Computed values

rev-vdW-DF2 run on rock-salt germanium monosulfide finished: ΔEf = -0.36 eV/atom [expt.: GeS (orthorhombic, Pnma): formation enthalpy = -69 kJ/mol, or -0.358 eV/atom]
GGA-PBEsol run on Mg2BiSbO6 [R-3] finished: ΔEf = -1.95 eV/atom
r2SCAN meta-GGA run on CdCr2Te4 [Fd-3m] (remark: doubtful: it includes the strain energy of another functional's geometry) finished: ΔEf = -0.48 eV/atom
r2SCAN meta-GGA run on C12H16Cl2AgN4O8 [P-1] (remark: doubtful: it includes the strain energy of another functional's geometry) finished: ΔEf = -0.13 eV/atom